First-principles data

Formula	Symmetry	Case	Method	Remark	Result
M-phase (P21/c) Hf<sub>0.5</sub>Zr<sub>0.5</sub>O<sub>2</sub> (-101) film with 4 layers of metal ions and vacuum on both sides	-	Hf planes alternating with Zr planes, no capping or adsorbates	r2SCAN+rVV10	not checked against measurements; the film left that phase as it relaxed, and what it became depends on the search	mean cation–O bond length for 2-coordinate O at the surface 2.00 Å; avg. Bader charge of surface O (CN = 2) -1.29 e; mean cation–O bond length for 3-coordinate O at the surface 2.11 Å; avg. Bader charge of surface O (CN = 3) -1.29 e
dinickel silicide	Pnma, #62	O interstitial migration, highest TS for 2D diffusion in the (001) plane, O coordination: 1 Si + 2 Ni	DFT (r2SCAN)	-	Bader charge on O -1.39 e; Bader atomic volume of oxygen 8.8 Å^3
β-Si<sub>3</sub>N<sub>4</sub>(0001) with surface densities of 6.0 nm⁻² for NH<sub>2</sub> and 6.0 nm⁻² for NH	-	band of the wag of NH2 bonded to two Si (one mode per cell) at the reacting site after the step N-H* + MoF6 → N-MoF5* + HF, 1.5 nm² surface cell	DFT-PBEsol	not checked against measurements; the product may have lower forms; rough, from few k-points	in-plane infrared intensity I<sub>x</sub> + I<sub>y</sub> per cell 230 km/mol
2H-tungsten diselenide	P6<sub>3</sub>/mmc, #194	Ir-for-W substitution (Ir<sub>W</sub>)	r2SCAN+rVV10 with HSE06 band edges	such peaks were too low in GaN	photoluminescence peak energy for radiative recombination of a conduction-band electron with the defect in charge state +1 0.74 eV
splitting of surface-bound C<sub>2</sub>H<sub>2</sub> into 2 surface-bound CH fragments on iridium(111) with a pre-existing silicon coverage of 16.5 atoms per nm²	-	supercell area of 1.03 nm²	r2SCAN+rVV10//rev-vdW-DF2	the same calculation in rev-vdW-DF2 missed its lab check on clean surfaces' barriers; the surface itself rearranges; the layer has a lower arrangement that the search missed; the layer is metastable	E<sub>a</sub> from the adsorbed reactant 1.95 eV
KNbO<sub>3</sub> perovskite	-	(001) thin film at a biaxial misfit strain of +2%, Amm2 symmetry, a ≤ b in pseudocubic notation	r2SCAN+rVV10	this method missed its lab check; the cell is polar, so this may be a frozen ferroelectric's response; r2SCAN+rVV10 missed a lab check of how strain shifts anatase's soft mode	soft TO mode frequency for E ∥ a 287 1/cm; soft-mode frequency ω<sub>s</sub> in the b direction 287 1/cm; polar soft-mode frequency ω<sub>SM</sub> along c 146 1/cm; soft-mode dielectric strength normalised to the sum over all polar phonons (E ∥ a) 0.38; fraction of the b-axis ionic permittivity due to the soft mode 0.38; c-axis soft-mode contribution normalized to the c-axis ionic dielectric constant 0.86
amorphous InGaZnO4 of low density (4.75 g/cm³)	-	In atom (neighbours O at 2.00, 2.06, 2.09 and 2.13 Å; nearest metal In at 3.26 Å; 2.4 Å from the defect) at an O vacancy (charge +2; the missing O was bonded to 3 In and 1 Ga; nearest metals In at 2.4 Å, In at 2.6 Å, Ga at 2.7 Å, In at 3.0 Å and Zn at 3.6 Å)	r2SCAN ΔSCF	not checked against measurements; a learned potential made the glass; the structure isn't a minimum in HSE06; includes a lasting rearrangement of the glass; without the cell's charged background, about 0.2 eV higher per unit of positive charge	In 3d BE shift vs. mean In BE of the defect-free film 0.57 eV
stepped Si(001)-(2×1) with rebonded SB steps, H-terminated except at the reaction site	-	reaction Si3H8(g) → Si2H5* + SiH3* (dissociative adsorption) at the two atoms of the upper terrace's last dimer (bare Si and bare Si), 4.73 nm² supercell	r2SCAN+rVV10	this method missed its lab check on barriers	activation barrier relative to the adsorbed state 0.48 eV; E<sub>TS</sub> relative to separated reactants 0.03 eV; E<sub>a</sub>,rev 2.64 eV; ΔE‡_overall, largest rise from any state to a subsequent one 0.48 eV
amorphous Al2O3 with 7.2 OH per nm²	-	reaction C3H9Si* + H2 → C3H10Si + H* at a full inhibitor layer of hexamethyldisilazane (bound by SiMe3(NHSiMe3) + H* → SiC3H9* + SiC3H11N; 2.7 per nm²), 1.11 nm² cell, gas at 10 Pa	transition-state theory on HSE06-D3(BJ)//r2SCAN+rVV10	r2SCAN+rVV10 missed its lab check on layers' densities and losses; one patch of a glass that a learned potential made; the slab has a lower form; with estimated vibrations	log10(k/s⁻¹) from the adsorbed state at 250 °C -10.8
wurtzite AlN with Ca on 8.33% of the cation sites and Si on 8.33% of the cation sites	-	(0001) film at +1% biaxial strain, one quasi-random Al40Ca4Si4N48 cell	DFT (LDA)	the same calculation in r2SCAN+rVV10 missed its lab check	in-plane optical dielectric constant (perpendicular to c) 4.67; ε<sub>∞</sub> parallel to c 4.85
gas-phase dissociation Co(CO)(NO)(CNMe) → Co(CO)(CNMe) + NO	-	CNMe: methyl isocyanide	r2SCAN-D4//ωB97X-D3(BJ)	not checked against measurements; the double hybrid and the other functionals disagree	ΔE<sub>diss</sub>(0 K) 2.35 eV
O vacancy near the interface of an amorphous SiO<sub>2</sub> layer on a MoS<sub>2</sub> monolayer	-	2.5 Å into the amorphous SiO2 from interface 1, total charge 0, reaction: Si-Si + HF → Si-F + H-Si	r2SCAN+rVV10	one path at one site in one model; only H's modes are counted; not checked against measurements	ΔZPE of the forward barrier for H -0.146 eV; zero-point vibrational energy (ZPVE) correction to the forward barrier height, deuterium case -0.103 eV; ΔZPE‡_rev (H) -0.090 eV; ΔE<sub>ZPE</sub>,rev (D) -0.063 eV; ΔE<sub>ZPE</sub> (reaction, H) -0.057 eV; reaction ZPE change, products minus reactants, with D -0.040 eV
anatase TiO2 with 2 Dy for Ti and 1 O vacancy in 8 formula units	-	lowest arrangement found, stress-free, space group P1, the ideal anatase cell's axes a ≤ b	DFT-PBEsol	the same calculation in r2SCAN+rVV10 missed its lab check; the anatase cell is probably only metastable; the anatase cell is partly reconstructed	soft TO mode frequency for E ∥ a 493 1/cm; soft-mode frequency ω<sub>s</sub> in the b direction 119 1/cm; polar soft-mode frequency ω<sub>SM</sub> along c 230 1/cm; soft-mode dielectric strength normalised to the sum over all polar phonons (E ∥ a) 0.17; fraction of the b-axis ionic permittivity due to the soft mode 0.17; c-axis soft-mode contribution normalized to the c-axis ionic dielectric constant 0.12
B adlayer on the Ru(10-15) surface	-	supercell area of 1.35 nm²	optB88-vdW//rev-vdW-DF2	-	E<sub>form</sub> per adsorbate (mean, 0.7 nm⁻², reference states BH<sub>3</sub>(g), H<sub>2</sub>(g)) -1.67 eV; E<sub>form</sub> per adsorbate (mean, 3.0 nm⁻², reference states BH<sub>3</sub>(g), H<sub>2</sub>(g)) -1.47 eV
a-SiO<sub>2</sub> at a surface coverage of 4.1 OH/nm²	-	reaction O-H* + GaMe3 → O-GaMe2* + CH4 (first ligand exchange), cell area 1.45 nm²	HSE06-D3(BJ)//r2SCAN+rVV10	one patch of a glass that a learned potential made	calculated energy gap of the unreacted thin slab including surface states 7.32 eV; pre-reaction HOMO level of the slab relative to E<sub>vac</sub> -9.10 eV; vacuum-aligned lowest empty level of the slab before the surface reaction -1.78 eV; calculated band gap of the thin slab after the reaction step (surface states included, any gas-phase product removed) 6.08 eV; position of the slab's highest filled level on the vacuum scale following the reaction and release of any volatile product -7.63 eV; E<sub>LUMO</sub> − E<sub>vac</sub> of the slab after reaction, with any gaseous byproduct removed -1.55 eV
a free-standing (101) film of 6 cation layers cut from rutile (P42/mnm) TiO2	-	bare	HSE06 on r2SCAN+rVV10 geometries	not checked against measurements	surface energy (mean of both faces) 1.12 J/m^2; absolute vacuum-level difference between the two surfaces 0.01 eV